Ca2SrHf2O7 (space group I4/mmm) | MS2 (remark: doubtful: it includes the strain energy of another functional's geometry) | formation energy -3.4 eV/atom